Computed values

- B19 WIr (Pmma), +2.4% uniaxial deformation along [001], cell otherwise fixed: DFT (PBEsol) (remark: doubtful) avg. Fermi velocity v_F 5.211 10⁵ m/s
- ScRhNiSn (I4̄m2), in the unit cell of ScRhPtSn: LDA (VWN) avg. Fermi velocity v_F 2.020 10⁵ m/s, maximum local spin moment 0.000 Bohr magnetons
- PtBi (P63/mmc), on the lattice of PtSb: r2SCAN+SOC (remark: doubtful) avg. Fermi velocity v_F 8.069 10⁵ m/s
- Pd3Al (Cmmm), on the lattice of Ni3Al: DFT-LDA (remark: doubtful) avg. Fermi velocity v_F 5.202 10⁵ m/s
- titanium diselenide (R3̄m): r2SCAN+rVV10 avg. Fermi velocity v_F 3.601 10⁵ m/s
- PbS (Pm-3m), at 1.5 GPa: DFT (PBEsol) avg. Fermi velocity v_F 5.370 10⁵ m/s
- BaIr (Cmcm): DFT (PBEsol) (remark: doubtful) avg. Fermi velocity v_F 3.914 10⁵ m/s
- FeAu (Pm3̄m): DFT (PBEsol) (remark: not the ground state; doubtful) avg. Fermi velocity v_F 2.680 10⁵ m/s
- CsDyO2 (R-3m): OFR2 avg. Fermi velocity v_F 0.544 10⁵ m/s, spin polarisation of the electronic states near the Fermi level -100 %, maximum local spin moment 4.761 Bohr magnetons
- Ta₂MnIn (P4/mmm): M06-SX (remark: doubtful) avg. Fermi velocity v_F 6.361 10⁵ m/s
- ZnBi₂ (P6/mmm): r2SCAN+D3(BJ) (remark: doubtful) avg. Fermi velocity v_F 10.79 10⁵ m/s
- TiZnPb₂ (P4/mmm): r2SCAN meta-GGA (remark: doubtful) avg. Fermi velocity v_F 5.392 10⁵ m/s